DFT results

Ru adatom on a pseudomorphic monolayer of Pd on Ru(0001) / transition-state theory on r2SCAN+rVV10 (remark: not checked against measurements; the added element's arrangement is assumed; only a scale, as the barrier is under 3 kT) / hopping rate per path in the easiest direction at 250 °C 1.9e+11 s⁻¹ / hopping rate per path in the easiest direction at 400 °C 3.1e+11 s⁻¹
single rhodium adatom on a bare InP(110) surface / transition-state theory on PBEsol with r2SCAN+rVV10's prefactor (remark: the same calculation in r2SCAN+rVV10 missed its lab check on barriers; it lies within the top layers, so is no ordinary adatom) / hopping rate per path in the easiest direction at 25 °C 480 s⁻¹ / hopping rate per path in the easiest direction at 100 °C 42000 s⁻¹ / hopping rate per path in the easiest direction at 250 °C 6.9e+06 s⁻¹ / hopping rate per path in the easiest direction at 400 °C 1.2e+08 s⁻¹
Ru/Cu(100) (single Ru adatom, 0.25 ML I) / transition-state theory on PBEsol with r2SCAN+rVV10's prefactor (remark: not checked against measurements; the added element's arrangement is assumed) / hopping rate per path in the easiest direction at 25 °C 0.00088 s⁻¹ / hopping rate per path in the easiest direction at 100 °C 1.2 s⁻¹ / hopping rate per path in the easiest direction at 250 °C 4600 s⁻¹ / hopping rate per path in the easiest direction at 400 °C 450000 s⁻¹
nickel adatom on tungsten (100) / transition-state theory on r2SCAN+rVV10 (remark: this method missed its lab check on barriers; a lower route may have been missed; the slab's magnetism may be an artefact) / hopping rate per path in the easiest direction at 25 °C 1.2e-06 s⁻¹ / hopping rate per path in the easiest direction at 100 °C 0.0064 s⁻¹ / hopping rate per path in the easiest direction at 250 °C 110 s⁻¹ / hopping rate per path in the easiest direction at 400 °C 25000 s⁻¹
a single Cu adatom on Si(111), with one Cl on each top Si atom / transition-state theory on PBEsol with r2SCAN+rVV10's prefactor (remark: the same calculation in r2SCAN+rVV10 missed its lab check on barriers) / hopping rate per path in the easiest direction at 25 °C 4.5e+10 s⁻¹
chlorine adatom on titanium (0001) / transition-state theory on r2SCAN+rVV10 with PBEsol's prefactor (remark: this method missed its lab check on barriers) / hopping rate per path in the easiest direction at 25 °C 1.3e+08 s⁻¹ / hopping rate per path in the easiest direction at 100 °C 9.8e+08 s⁻¹ / hopping rate per path in the easiest direction at 250 °C 1e+10 s⁻¹ / hopping rate per path in the easiest direction at 400 °C 3.7e+10 s⁻¹
isolated W adatom on a pseudomorphic Ta monolayer on Mo(110) / transition-state theory on PBEsol with r2SCAN+rVV10's prefactor (remark: not checked against measurements; the added element's arrangement is assumed) / hopping rate per path in the easiest direction at 25 °C 66 s⁻¹ / hopping rate per path in the easiest direction at 100 °C 8400 s⁻¹ / hopping rate per path in the easiest direction at 250 °C 2.1e+06 s⁻¹ / hopping rate per path in the easiest direction at 400 °C 4.5e+07 s⁻¹
a single Pt adatom on bare TiN(100) / transition-state theory on r2SCAN+rVV10 (remark: this method missed its lab check on barriers; the program warned about an electronic state; only a scale, as the barrier is under 3 kT) / hopping rate per path in the easiest direction at 250 °C 1.2e+11 s⁻¹ / hopping rate per path in the easiest direction at 400 °C 2e+11 s⁻¹
Al self-adatom on Al(111) with 25 at.% Zn in the outermost layer / transition-state theory on RPBE with r2SCAN+rVV10's prefactor (remark: not checked against measurements; a lower route may have been missed; the added element's arrangement is assumed; only a scale, as the barrier is under 3 kT) / hopping rate per path in the easiest direction at 400 °C 2.2e+11 s⁻¹
Cu/Ir(111) (single Cu adatom, 0.25 ML S) / transition-state theory on RPBE with r2SCAN+rVV10's prefactor (remark: not checked against measurements; the added element's arrangement is assumed) / hopping rate per path in the easiest direction at 25 °C 4.5e+07 s⁻¹ / hopping rate per path in the easiest direction at 100 °C 3.6e+08 s⁻¹ / hopping rate per path in the easiest direction at 250 °C 4e+09 s⁻¹ / hopping rate per path in the easiest direction at 400 °C 1.5e+10 s⁻¹
copper adatom on hafnium (0001) / transition-state theory on PBEsol (remark: the same calculation in r2SCAN+rVV10 missed its lab check on barriers) / hopping rate per path in the easiest direction at 25 °C 1.9e+10 s⁻¹ / hopping rate per path in the easiest direction at 100 °C 4.9e+10 s⁻¹
single Pd atom adsorbed on the bare Ta-terminated θ-TaN(0001) surface / transition-state theory on RPBE with rev-vdW-DF2's prefactor (remark: the same calculation in r2SCAN+rVV10 missed its lab check on barriers) / hopping rate per path in the easiest direction at 25 °C 3.4e+06 s⁻¹ / hopping rate per path in the easiest direction at 100 °C 5.1e+07 s⁻¹ / hopping rate per path in the easiest direction at 250 °C 1.1e+09 s⁻¹ / hopping rate per path in the easiest direction at 400 °C 6.2e+09 s⁻¹
single Rh adatom on bare CoSi2(111), ending in a Si-Co-Si trilayer / transition-state theory on RPBE with r2SCAN+rVV10's prefactor (remark: the same calculation in r2SCAN+rVV10 missed its lab check on barriers) / hopping rate per path in the easiest direction at 25 °C 1.2e-15 s⁻¹ / hopping rate per path in the easiest direction at 100 °C 4.6e-10 s⁻¹ / hopping rate per path in the easiest direction at 250 °C 0.0010 s⁻¹ / hopping rate per path in the easiest direction at 400 °C 3.5 s⁻¹
a single Ru adatom on Ta(110) with Ir in a quarter of its top layer / transition-state theory on RPBE with r2SCAN+rVV10's prefactor (remark: not checked against measurements; the added element's arrangement is assumed) / hopping rate per path in the easiest direction at 25 °C 0.32 s⁻¹ / hopping rate per path in the easiest direction at 100 °C 130 s⁻¹ / hopping rate per path in the easiest direction at 250 °C 120000 s⁻¹ / hopping rate per path in the easiest direction at 400 °C 5.2e+06 s⁻¹
single Mo adatom on monolayer h-BN / transition-state theory on rev-vdW-DF2 (remark: the same calculation in r2SCAN+rVV10 missed its lab check on barriers; the prefactor is assumed, and may be tenfold off; only a scale, as the barrier is under 3 kT) / hopping rate per path in the easiest direction at 25 °C 6e+12 s⁻¹ / hopping rate per path in the easiest direction at 100 °C 7.5e+12 s⁻¹ / hopping rate per path in the easiest direction at 250 °C 1.1e+13 s⁻¹ / hopping rate per path in the easiest direction at 400 °C 1.4e+13 s⁻¹
a single W adatom on Rh(100) / transition-state theory on r2SCAN+rVV10 (remark: this method missed its lab check on barriers; the adatom is metastable, as it's lower once it enters or rearranges the surface; the program warned about an electronic state) / hopping rate per path in the easiest direction at 25 °C 3.5e-16 s⁻¹ / hopping rate per path in the easiest direction at 100 °C 1.4e-10 s⁻¹ / hopping rate per path in the easiest direction at 250 °C 0.00032 s⁻¹ / hopping rate per path in the easiest direction at 400 °C 1.1 s⁻¹